Simulation summary

When SrMg2CrN4 (Pmn21) is calculated with PBEsol, the formation enthalpy is -0.83 eV per atom.
When Ce4S5O3 (P-43m) is calculated with PBEsol, the formation enthalpy is -2.08 eV per atom.
When Mg4Pd5Au4 (C2/m) is calculated with PET-OMAD-S (machine-learned potential), the formation enthalpy is -0.52 eV per atom.
When ScMoCr4 (F-43m) is calculated with HSE06, the formation enthalpy is 0.82 eV per atom.
When ordered Ta0.75Nb0.25Zn (I4mm) is calculated with r2SCAN, the formation enthalpy is 0.17 eV per atom.
When Pt4Ag2Se5S (Cm) is calculated with PBEsol, the formation enthalpy is -0.30 eV per atom.
We ran PBEsol on YSc3Te8 (C2) and found that its formation enthalpy is -1.07 eV per atom.
When a sheet of Sn3PtS8 (R-3m) (thickness 1 layer) is calculated with LAK (remark: doubtful: it includes the strain energy of another functional's geometry), the formation enthalpy is -0.48 eV per atom.
We ran PBEsol on BaH2TeO2F4 (Pmn21) and found that its formation enthalpy is -2.18 eV per atom.
We ran PBEsol on Y4InSe3 (I4/mmm) and found that its formation enthalpy is -1.52 eV per atom.
We ran BEEF-vdW on MgZr3Pt2PdAl2 (Amm2) and found that its formation enthalpy is -0.81 eV per atom.
When Ca3PbCu4As4F4 (I4mm) is calculated with LDA (remark: doubtful: it includes the strain energy of another functional's geometry), the formation enthalpy is -1.64 eV per atom.
We ran optB88-vdW on a sheet of NbSn3S8 (C2/m) (thickness 1 layer) and found that its formation enthalpy is -0.53 eV per atom.
We ran HSE06 on Al2SbAs (Cmmm) and found that its formation enthalpy is -0.37 eV per atom.
We ran r2SCAN on minium (Pb3O4) and found that its formation enthalpy is -1.17 eV per atom. As measured, it has a formation enthalpy of -734.7 kJ/mol (tetragonal, 298 K).
We ran HSE06 on RuCoNiAl (I-4m2) (remark: doubtful: it includes the strain energy of another functional's geometry) and found that its formation enthalpy is -0.33 eV per atom.
We ran LDA on Ba2SnGe (Amm2) and found that its formation enthalpy is -0.77 eV per atom.
We ran LDA on a sheet of MoVS4 (Cm) (thickness 1 layer) (remark: doubtful: it includes the strain energy of another functional's geometry) and found that its formation enthalpy is -1.01 eV per atom.
We ran r2SCAN on Ru2NiAl2 (I4mm) and found that its formation enthalpy is -0.45 eV per atom.
When PdCd3 (P63/mmc) is calculated with SCAN (remark: doubtful: it includes the strain energy of another functional's geometry), the formation enthalpy is -0.24 eV per atom.
We ran PBEsol+D3(BJ) on Cs2TeCl4Br2 (I4/mmm) (remark: doubtful: it includes the strain energy of another functional's geometry) and found that its formation enthalpy is -1.54 eV per atom.
We ran BLYP on Cu8In (Immm) (remark: doubtful: it includes the strain energy of another functional's geometry) and found that its formation enthalpy is 0.10 eV per atom.
We ran r2SCAN on Au4LiPd2 (Immm) and found that its formation enthalpy is -0.25 eV per atom.
When PtCdAg3 (Cm) is calculated with HSE06, the formation enthalpy is -0.13 eV per atom.